rVV10 predicts that InAlSe2Te in Cm (+1.6% biaxial strain in the (001) plane) (remark: without LO-TO splitting) has a highest-frequency Γ mode without LO–TO splitting of 287 cm-1.